Calculated properties

| formula | symmetry | case | method | remark | result |
|---|---|---|---|---|---|
| gaseous GeH2(SH) | - | name: dihydrido(sulfanyl)germanium | ωB97M-V//ωB97X-D3(BJ) | not checked against measurements | AIE 7.32 eV |
| Al2O3 | R-3c | corundum phase, strained along the (10-10) normal, zero transverse strain | r2SCAN meta-GGA | - | volume change at 15% tensile strain 15.0 %; volume change at 18% tensile strain 18.0 % |
| Si-terminated tetragonal MoSi2(112) surface with one Si atom at 4.4 Å depth replaced by B | - | - | BEEF-vdW on rescaled rev-vdW-DF2 geometries | the same calculation in rev-vdW-DF2 missed its lab check on pure metals | ΔE_sub (B from BH3(g) − 3/2 H2(g), Si to Si(s)) 0.93 eV |
| amorphous oxide with a metal composition of In:Ga:Zn = 5:1:6 | - | O atom (bonded to 1 In and 2 Zn; to 1 In and 3 Zn without the defect; 2.85 Å from the defect) at interstitial H (charge +1; as a hydroxyl; nearest metals Zn at 2.4 Å, Zn at 2.6 Å, In at 2.7 Å, In at 2.9 Å and Zn at 3.0 Å) | r2SCAN meta-GGA | not checked against measurements; a learned potential made the glass; without the cell's charged background, about 0.2 eV higher per unit of positive charge; with the core hole its sign may differ | O 1s binding energy shift without final-state effects, relative to the O average in the defect-free film -0.33 eV; initial-state chemical shift of the O 1s XPS binding energy from the same atom's defect-free value 0.03 eV |
| antipolar orthorhombic (Pbca) HfO2 with Ba on 3.12% of the cation sites and compensating vacancies on 1.56% of the O sites | - | clamped to the polar phase's (001) plane at +3% biaxial strain, in its own lowest orientation, one quasi-random Hf31BaO63 cell | GGA-PBEsol | not checked against measurements | smallest pseudocubic lattice constant 4.889 angstrom; median of the three pseudocubic lattice parameters 5.171 angstrom; longest pseudocubic lattice constant 5.406 angstrom |
| (-111) surface of β-ZrF4 | - | reaction ZrCl* + F* + SiCl4(g) → ZrCl2* + SiFCl3(g) at a top Zr atom (originally bonded to 6 F), surface area of 1.80 nm² per cell | ωB97M-V//r2SCAN+rVV10 | not checked against measurements | ligand-uptake reaction energy 0.00 eV |
| a regular Si-Si bond with added F near the interface of SiO2 on Si(001) (model 3) | - | 1.6 Å into the Si from interface 1 | HSE06 hybrid DFT | one site in one model; the passivant doesn't stay bonded at the defect; the defect moves or rebonds away from this site; not checked against measurements | ΔE_pass (molecular F2 reference, EF at Si midgap, negative if exothermic) -3.50 eV; passivation energy with HF, releasing 1/2 H2 (negative if exothermic, Fermi level at Si midgap) -0.59 eV |
| the gas-phase dissociative ionization e⁻ + GeMe3Cl → GeMe3 + Cl⁺ + 2 e⁻ | - | - | CCSD(T)//ωB97X-D3(BJ) | not checked against measurements | 0 K thermochemical threshold energy 17.40 eV |
| Ni3Sn2 | Pnma | r2SCAN structure, axes b < a < c | LAK + Boltzmann transport with a constant mean free path | not checked against measurements | transverse Lorentz-force magnetoresistance Δρ/ρ (mean over three axes, B × MFP = 100 T nm) 4.5 %; transverse Lorentz-force magnetoresistance Δρ/ρ (mean over three axes, B × MFP = 1000 T nm) 81 %; orbital Δρ/ρ (B ∥ I, three-axis average, Bℓ = 100 T nm) 2.3 %; orbital Δρ/ρ (B ∥ I, three-axis average, Bℓ = 1000 T nm) 34 % |
| SrTiO3 | Pm-3m | cubic perovskite-type, shear loading on the (110)[1-10] system, other σij = 0 | r2SCAN meta-GGA | in r2SCAN the structure is unstable, or nearly so, even before it's strained | E_strain at shear strain γ = 1.4% 0.9 meV per atom; E_strain at shear strain γ = 3.5% 5.5 meV per atom; E_strain at shear strain γ = 7% 21.9 meV per atom; E_strain at shear strain γ = 10.5% 48.4 meV per atom; E_strain at shear strain γ = 14% 84.0 meV per atom; E_strain at shear strain γ = 17.5% 127.4 meV per atom |
| interstitial molecular O2 in amorphous In-Ga-Zn-O with In:Ga:Zn of 10:1:1 | - | at a site beside a void where it rests at charge 0 as a triplet O2 molecule, with O bonded to In at 2.61 Å, and O bonded to Zn at 2.40 Å | r2SCAN meta-GGA | a learned potential made the glass; not checked against measurements, and a related check on crystals missed; one site in one model; in a larger cell the conduction band may take its electrons | (0/-2) transition level below the conduction band 0.27 eV; (-1/-2) double acceptor level below the conduction band 0.17 eV |
| amorphous SiO2 with 4.1 OH per nm² | - | SiH3Cl adsorbed, 1.45 nm² cell | transition-state theory on HSE06-D3(BJ)//r2SCAN+rVV10 | not checked against measurements; one patch of a glass that a learned potential made; the slab has a lower form | Arrhenius E_des for intact molecular desorption at 250 °C 0.53 eV; log10 k_des (k_des in s⁻¹) for desorption of the intact molecule at 150 °C 8.9; log10 k_des (k_des in s⁻¹) for desorption of the intact molecule at 250 °C 10.1; log10 k_des (k_des in s⁻¹) for desorption of the intact molecule at 350 °C 10.9; log10 k_des (k_des in s⁻¹) for desorption of the intact molecule at 450 °C 11.5 |